Computed values

With r²SCAN, we obtain for As1 Cr1 Ge1 O1 in Pmc2_1, orthorhombic (remark: has imaginary modes; without LO-TO splitting) a top zone-centre optical mode of 546 cm⁻¹.
With r²SCAN+U, we obtain for Ca1 Fe1 Ni2 O12 P3 in Imma, orthorhombic (remark: without LO-TO splitting) a top zone-centre optical mode of 1115 cm⁻¹.
Calculations on SrMo6S8 in R-3 with r²SCAN (remark: without LO-TO splitting) yield a top zone-centre optical mode of 440 cm⁻¹.
Calculations on Ca4 S3 Se1 in P2/c, monoclinic with r²SCAN (remark: without LO-TO splitting) yield a top zone-centre optical mode of 275 cm⁻¹.